{"formula": "Cs4La3PaSe8", "sg": "R-3m", "xc": "r2SCAN+rVV10", "protactinium 5f occupation number per atom": 1.9, "band center ε_5f − E_F of occupied Pa states [eV]": -1.08, "selenium 4p occupation number per atom": 4.8, "band center ε_4p − E_F of occupied Se states [eV]": -3.65}
{"formula": "Li2TlBiCl6", "sg": "R-3", "xc": "r2SCAN+rVV10", "formation energy from the elements [eV per atom]": -1.6}
{"formula": "Y2ScGa", "sg": "P4/mmm", "xc": "DFT-r2SCAN", "dip position in the reflection spectrum [nm]": 660, "R_min at the reflectivity dip [%]": 48}
{"formula": "C6H14O6", "sg": "P21", "xc": "r2SCAN+rVV10", "E above hull [meV per atom]": 179, "atomization energy per atom [eV per atom]": 4.28, "density ρ [g cm⁻³]": 1.59}
{"formula": "CsPbInF6", "sg": "Imma", "xc": "DFT-HSE06", "calculated minimum vertical gap between the valence and conduction bands [eV]": 5.11, "calculated E_gap with SO coupling [eV]": 4.85, "calculated smallest same-k valence-to-conduction gap with SOC [eV]": 4.89}
{"formula": "BaAuSn2", "sg": "Cmcm", "xc": "DFT-r2SCAN", "unscreened Drude plasma energy [eV]": 3.92, "smallest eigenvalue of the unscreened plasma frequency tensor [eV]": 2.34, "lowest plasmon energy [eV]": 10.84, "solar absorptance at zero transmittance [%]": 48, "T_vis of a 10 nm film [%]": 22, "bandwidth of hyperbolic dispersion [eV]": 0.11}
{"formula": "C3H15Cl3MnNO3P", "sg": "P21", "xc": "r2SCAN+rVV10", "electric field gradient V_zz at N [×10²¹ V/m²]": 2.37, "η of the EFG at N": 0.04, "N NQCC (absolute value) [MHz]": 1.17, "position of the highest-frequency peak in the nitrogen NQR spectrum [MHz]": 0.890, "electric field gradient V_zz at Mn [×10²¹ V/m²]": 0.84, "η of the EFG at Mn": 0.98}
{"formula": "ZrNi4Al8", "sg": "I4/mmm", "xc": "DFT-r2SCAN", "zirconium 4d occupation number per atom": 3.3, "band center ε_4d − E_F of occupied Zr states [eV]": -2.35, "nickel 3d occupation number per atom": 8.9, "band center ε_3d − E_F of occupied Ni states [eV]": -2.46, "aluminum 3p occupation number per atom": 2.3, "band center ε_3p − E_F of occupied Al states [eV]": -4.25}
{"formula": "Ti2CoPt", "sg": "P2/m", "xc": "DFT-r2SCAN", "site-resolved magnetic moment (Co) [μB]": 1.38, "site-resolved magnetic moment (Pt) [μB]": -0.05}
{"formula": "Sr2Ir3PdSi4", "sg": "P-4m2", "xc": "DFT-r2SCAN", "bandwidth of hyperbolic dispersion [eV]": 0.00, "avg. Im ε_inter for λ from 800 to 2500 nm": 46}
{"formula": "SrSnF4", "sg": "P4/nmm", "xc": "GW (G0W0@r2SCAN)", "calculated minimum vertical gap between the valence and conduction bands [eV]": 5.97, "quasiparticle residue at the top of the valence band": 0.81, "quasiparticle weight at the conduction band minimum": 0.83, "calculated E_gap with SO coupling [eV]": 5.71, "calculated smallest same-k valence-to-conduction gap with SOC [eV]": 5.96}
{"formula": "MnV(PO4)2(OH)2", "sg": "P-1", "xc": "DFT-HSE06", "max abs(m) in Mn atomic spheres [μB]": 2.63, "max abs(m) in V atomic spheres [μB]": 0.80}
{"formula": "Hf3Sb", "sg": "I-4", "xc": "DFT-r2SCAN", "DOS(E_F) (with SOC) [per eV per atom]": 0.56}
{"formula": "SrPt2Al2", "sg": "I4/mmm", "xc": "DFT-r2SCAN", "mean Bader basin volume V_Bader of Sr [Å^3]": 17.7, "mean Bader basin volume V_Bader of Pt [Å^3]": 33.5, "mean Bader basin volume V_Bader of Al [Å^3]": 7.2}
{"formula": "Nb4W5", "sg": "I4/mmm", "xc": "DFT-r2SCAN", "remark": "metallic, and in good metals electrons carry most of the heat", "bulk-to-shear modulus ratio": 2.70, "longitudinal sound velocity [km/s]": 5.11, "v_t [km/s]": 2.54, "v_m [km/s]": 2.85, "Debye temperature T_D [K]": 333, "theoretical minimum κ_L [W/(m K)]": 0.87}
{"formula": "Mg2Au8Zn", "sg": "Immm", "xc": "DFT-r2SCAN", "ε_2 at 0.5 eV excluding the intraband (Drude) term": 153, "ε_2 at 0.75 eV excluding the intraband (Drude) term": 73, "ε_2 at 1 eV excluding the intraband (Drude) term": 50, "ε_2 at 1.25 eV excluding the intraband (Drude) term": 39, "ε_2 at 1.5 eV excluding the intraband (Drude) term": 21, "ε_2 at 2 eV excluding the intraband (Drude) term": 8.4}